* the aqueous oxidation of the Ge-Si bond of GeH(SiH3)2-SiH3 (a cluster model of SiGe) by H2O2 with HF, 3 further explicit waters, etchant at 1 mol/L, its parts already together, multistep oxidation: ωB97M-V/C-PCM//B3LYP-D4 (remark: this method missed its lab check; no saddle was found, so a constrained structure stands in for it) free energy of TS1 (Si–O formation with H transfer) relative to the isolated reactants at 25 °C 120.5 kJ mol⁻¹
* Al(dmap)(CH3)2 adsorbed on Al/Ni-terminated NiAl(110) precovered with 2.4 dmap per nm², 1.64 nm² cell, dmap: 1-dimethylamino-2-propoxide: RPBE//rev-vdW-DF2 (remark: the same calculation in rev-vdW-DF2 missed its lab check on clean surfaces; the layer has a lower arrangement that the search missed; it binds differently on the clean surface) adsorption energy difference from the bare surface (positive if weaker) 0.06 eV
* O on N's site with added H near the interface of pseudomorphic Al0.25Ga0.75N on GaN(0001), 3.4 Å into the Al0.25Ga0.75N from interface 1, the Ga face, (0001), of GaN against Al0.25Ga0.75N: HISS (remark: one site in one model; a metastable level in HSE06; its depth differs with its charge; the same calculation in HSE06 missed its lab check) (+2/+1) charge transition level above the VBM of GaN 3.81 eV
* HF-modified (6.9 nm⁻²) reconstructed a-Si3N4 surface with NH2 and NH, recoil ejection of SiF2 from the surface, 14.59 eV center-of-mass recoil of SiF2 along the outward normal, with its Si atom 3.41 Å below the highest atom and 2 Si-N bonds to the substrate, cell area 1.16 nm², T = 0 K, one trajectory: r²SCAN molecular dynamics (remark: a learned potential made the glass) θ of ejected SiF3 (from the normal, on clearing the surface) 25 deg, in-plane COM kinetic energy of the outgoing SiF3 as it escapes the surface 0.11 eV, kinetic part of the SiF3 rovibrational energy at escape 0.44 eV, slab KE as the SiF3 fragment clears the surface 3.07 eV, Δr_max of the slab atoms as the ejected SiF3 comes clear 2.14 Å